Computed values

With LDA, we obtain for tetragonal GeO₂ (100) (slab thickness = 11.2 Å) an ionization potential of 8.51 eV. With PBE+D3, we obtain for hexagonal CdTe (10-10) (slab thickness = 4.0 Å) an ionization potential of 5.30 eV. As measured, CdTe (F-43m) has an ionisation energy of 5.7 eV.